With mBEEF, we obtain for a (100) film of TaSiP (about 8 Å thick (on the ordered crystal's own axes), with Nb for the outermost Ta) a density of electronic states g(E) within roughly 0.2 eV on either side of the Fermi level of 0.363 states/eV per atom.

Calculations on the (001) surface of Zr4Al in I4/m, No. 87 (8.5 Å thick layer) with r2SCAN+rVV10 yield a density of electronic states g(E) within roughly 0.2 eV on either side of the Fermi level of 1.161 states/eV per atom.

Calculations on the (110) surface of Pd2NiAu3Sn6 in C2/m (4.0 Å film) with DFT (PBEsol) yield a density of electronic states g(E) within roughly 0.2 eV on either side of the Fermi level of 0.469 states/eV per atom.

With DFT (PBEsol), we obtain for the (100) surface of Ti2BN in Cmcm, No. 63 (7.8 Å thick layer) a density of electronic states g(E) within roughly 0.2 eV on either side of the Fermi level of 0.540 states/eV per atom.

With HSE06 hybrid DFT, we obtain for the (100) surface of PdAu4In in C2/m, No. 12 (13.0 Å thick layer) a density of electronic states g(E) within roughly 0.2 eV on either side of the Fermi level of 0.276 states/eV per atom.

Calculations on the (110) surface of Ti3VCo4 in P4/mmm, No. 123 (6.2 Å thick layer) with DFT (PBEsol) yield a density of electronic states g(E) within roughly 0.2 eV on either side of the Fermi level of 0.903 states/eV per atom, a spin polarisation near the Fermi level of 11.27 % and a maximum atom-resolved spin moment of 0.520 μB.

With AM05, we obtain for the (10-10) surface of Y3Ni2AuIn3 in P-62m, No. 189 (6.5 Å thick layer) (remark: doubtful) a density of electronic states g(E) within roughly 0.2 eV on either side of the Fermi level of 0.913 states/eV per atom.

Calculations on the (010) surface of HfTa2C2 in Immm, No. 71 (8.6 Å thick layer) with r2SCAN+D3(BJ)+SOC yield a density of electronic states g(E) within roughly 0.2 eV on either side of the Fermi level of 0.345 states/eV per atom.

Calculations on U3Si in I4/mcm with DFT (PBEsol) yield a density of electronic states g(E) within roughly 0.2 eV on either side of the Fermi level of 2.112 states/eV per atom.

Calculations on Mg2Si in P-62m, No. 189 with mTASK yield a density of electronic states g(E) within roughly 0.2 eV on either side of the Fermi level of 0.091 states/eV per atom.

Calculations on BaLaTe2 in R-3m, No. 166 with r2SCAN meta-GGA yield a density of electronic states g(E) within roughly 0.2 eV on either side of the Fermi level of 0.517 states/eV per atom and a mean carrier speed at the Fermi energy of 4.939 10⁵ m/s.

With r2SCAN+SOC, we obtain for AlNbC2 in R-3m, No. 166 a density of electronic states g(E) within roughly 0.2 eV on either side of the Fermi level of 0.153 states/eV per atom and a mean carrier speed at the Fermi energy of 7.253 10⁵ m/s.

Calculations on the (010) surface of ZrAuAl2 in Cmcm, No. 63 (15.3 Å thick layer) with DFT (PBEsol) yield a density of electronic states g(E) within roughly 0.2 eV on either side of the Fermi level of 0.644 states/eV per atom.

With DFT (PBEsol), we obtain for a (10-10) surface slab of Hf6Sn2Ge (roughly 13 angstroms thick, using the ordered phase's crystallographic axes, outermost tin atoms replaced by zinc) a density of electronic states g(E) within roughly 0.2 eV on either side of the Fermi level of 1.077 states/eV per atom.

With r2SCAN+SOC, we obtain for the (001) surface of Y3Au4Ga2 in C2/m, No. 12 (7.7 Å thick layer) a density of electronic states g(E) within roughly 0.2 eV on either side of the Fermi level of 0.659 states/eV per atom.

Calculations on the (101) surface of rutile MoO2 (10.4 Å thick layer) with vdW-DF2 yield a density of electronic states g(E) within roughly 0.2 eV on either side of the Fermi level of 0.854 states/eV per atom, a spin polarisation near the Fermi level of 10.13 % and a maximum atom-resolved spin moment of 1.521 μB.

With DFT (PBEsol), we obtain for the (10-10) surface of WTi2O6 in P-31m, No. 162 (17.2 Å thick layer) a density of electronic states g(E) within roughly 0.2 eV on either side of the Fermi level of 0.556 states/eV per atom, a spin polarisation near the Fermi level of 17.96 % and a maximum atom-resolved spin moment of 0.277 μB.

Calculations on ScRuCoP2 in I-4m2, No. 119 with DFT-LDA yield a density of electronic states g(E) within roughly 0.2 eV on either side of the Fermi level of 0.462 states/eV per atom.

Calculations on the (100) surface of BaAuIn2Ge in I4mm, No. 107 (7.0 Å thick layer) with optB88-vdW yield a density of electronic states g(E) within roughly 0.2 eV on either side of the Fermi level of 0.489 states/eV per atom.

With HSE12s, we obtain for the (100) surface of Ba2In3Bi2 in C2/m, No. 12 (5.8 Å thick layer) a density of electronic states g(E) within roughly 0.2 eV on either side of the Fermi level of 0.284 states/eV per atom.

Calculations on the (100) surface of LaAg2Sn2 in I4/mmm, No. 139 (9.0 Å thick layer) with DFT-LDA (remark: doubtful) yield a density of electronic states g(E) within roughly 0.2 eV on either side of the Fermi level of 0.626 states/eV per atom.

With r2SCAN+D3(BJ)-ATM, we obtain for the (100) surface of CrB-type ScSi (9.9 Å thick layer) a density of electronic states g(E) within roughly 0.2 eV on either side of the Fermi level of 0.733 states/eV per atom.

With r2SCAN meta-GGA, we obtain for the (11-20) surface of MgV4AlC2 in P-6m2, No. 187 (4.4 Å thick layer) a density of electronic states g(E) within roughly 0.2 eV on either side of the Fermi level of 0.625 states/eV per atom.

With DFT (PBEsol), we obtain for the (001) surface of RuAl8 in I4/mmm, No. 139 (7.8 Å thick layer) (remark: doubtful) a density of electronic states g(E) within roughly 0.2 eV on either side of the Fermi level of 0.365 states/eV per atom.